| Crystal | System | Functional | Remark | Mean Bader charge before the modification, lifted surface Hf bonded to 3 Br of the added atoms [e] | Mean Bader charge after the modification, lifted surface Hf bonded to 3 Br of the added atoms [e] | Initial mean length of the Hf–O back bonds that survive modification, for surface Hf that ends up lifted and bonded to 3 added Br [Å] | Mean d(Hf–O) of intact back bonds after modification (lifted surface Hf bearing 3 added Br) [Å] |
|---|---|---|---|---|---|---|---|
| rearranged bare monoclinic HfO2(001) after adsorption of 5.7 HBr/nm² | 1.05 nm² cell | r2SCAN+rVV10 | a rebuilt layer, which a real surface needn't reach | 2.65 | 2.53 | 2.005 | 2.150 |